Simulation summary

scalar-relativistic Hartree-Fock predicts that an isolated pair of neutral Fe and Sn atoms (lowest electronic state found, head-on collision, by centre-of-mass energy) (remark: not checked against measurements) has a distance of closest approach r0 at E = 1 eV of 2.149 Å, a distance of closest approach r0 at E = 3 eV of 1.975 Å, a distance of closest approach r0 at E = 10 eV of 1.700 Å, a distance of closest approach r0 at E = 30 eV of 1.415 Å, a distance of closest approach r0 at E = 100 eV of 1.121 Å and a distance of closest approach r0 at E = 300 eV of 0.857 Å. a mean-field microkinetic model on RPBE//rev-vdW-DF2 (worse than guessing on published processes) predicts that thermal ALD of TiSi2 on Si-terminated C54-TiSi2(111) from TiCpCl3, then SiH3N(CH3)2 (doses: 10 Pa for 2 s then 100 Pa for 10 s, with 5 s purges) (remark: this model missed its lab check; the model has no sink for the precursor's carbon, so any that stays limits growth; saturation is unsure, as dense layers rebuild the surface; no growth of TiSi2, with solid SiC favoured; that may be false, as this functional puts deposition too far uphill) has a net Si loading per cycle at T = 100 °C of 0.00 atoms/nm² and a net Ti loading per cycle at T = 100 °C of 0.00 atoms/nm². r2SCAN predicts that the Hᵢ defect in HfZrO₄ in Pc, monoclinic (polar orthorhombic phase, Hf and Zr in alternate (001) planes, charge +1, atom: Hf with 7 O at 2.08 to 2.19 Å and 1 H at 2.46 Å, 2.5 Å from the defect) has a Hf Bader charge q (ground state) of 2.65 e and a Δq_Bader(Hf) relative to the pristine bulk of -0.01 e. PBEsol gives a cluster of 2 Ir atoms on a MoSe₂ monolayer (most stable configuration found, no reaction with the surface) (remark: the same calculation in r2SCAN+rVV10 missed its lab check; rests on an intact structure that is metastable against reacting with the surface; the flat form isn't level) an energy released per atom when isolated adatoms aggregate into the cluster (positive if exothermic) of 0.29 eV, an E_detach (one atom to an isolated adatom) of 0.59 eV, an energy per metal atom referenced to the bulk phase of the metal of 4.33 eV and a mean adsorption energy per atom relative to free atoms (positive = exothermic) of 4.05 eV.